Computed values

We ran r2SCAN+rVV10 on the reaction O-H* + Zr(NMe2)4 → O-Zr(NMe2)3* + HNMe2 (Zr(NMe2)4 = tetrakis(dimethylamido)zirconium) at a full inhibitor layer of bis(dimethylamino)dimethylsilane (bound by SiMe2(NMe2)2 + H* → SiC4H12N* + C2H7N; 2.1 per nm²) on a-SiO2 with a surface OH coverage of 4.1 per nm² (supercell area of 1.45 nm²) (remark: not checked against measurements; one patch of a glass that a learned potential made; the slab has a lower form) and found that its transition-state level, with the zero of energy at the separated reactants is -0.25 eV, its activation barrier from the adsorbed state is 0.48 eV, its reaction energy from the separated reactants to the adsorbed products is -1.33 eV and its reaction energy from the separated reactants to the separated products is -0.80 eV.

We ran optB88-vdW//r2SCAN+rVV10 on the reaction [C3H7O]* + Hf(NMe2)4 → NMe2* + [C3H7O]Hf(NMe2)3 (Hf(NMe2)4 = tetrakis(dimethylamido)hafnium) at a full inhibitor layer of isopropanol (bound by iPrOH → C3H7O* + ½ H2; 3.8 per nm²), less one molecule per cell, on clean (0001) surface of ruthenium (supercell area of 1.57 nm²) (remark: not checked against measurements; from a constrained structure, not a true saddle; the top may be a constrained point on the way into the layer) and found that its transition-state level, with the zero of energy at the separated reactants is -0.18 eV.

When the reaction N-H* + HfCpCl3 → N-Hf(C5H5)Cl2* + HCl (HfCpCl3 = trichloro(cyclopentadienyl)hafnium) at a full inhibitor layer of acetylacetone (enol) (bound by Hacac + NH2* → C5H7O2* + NH3; 3.4 per nm²) on NH2/NH-terminated amorphous Si3N4 (4.3 NH2/nm², 4.3 NH/nm²) (supercell area of 1.16 nm²) is calculated with HSE06-D3(BJ)//r2SCAN+rVV10 (remark: not checked against measurements; from a constrained structure, not a true saddle; its edge-sharing tetrahedra may be unusually reactive; one patch of a glass that a learned potential made; the slab has a lower form), the transition-state level, with the zero of energy at the separated reactants is 5.07 eV, the activation barrier from the adsorbed state is 6.24 eV and the increase in TS energy caused by the inhibitor, relative to the uninhibited surface, each at its best site is 5.95 eV.

When the reaction Hf(OtBu)4 → Hf(OtBu)3* + OtBu* (Hf(OtBu)4 = tetrakis(tert-butoxo)hafnium) at a full inhibitor layer of butanethiol (bound by BuSH → C4H9* + S* + ½ H2; 2.7 per nm²), less one molecule per cell, on clean (110) surface of tungsten (supercell area of 1.48 nm²) is calculated with r2SCAN+rVV10 (remark: not checked against measurements; from a constrained structure, not a true saddle; the inhibitors move aside, over an unknown barrier), the transition-state level, with the zero of energy at the separated reactants is -0.08 eV, the activation barrier from the adsorbed state is 1.16 eV and the increase in TS energy caused by the inhibitor, relative to the uninhibited surface, each at its best site is 2.82 eV.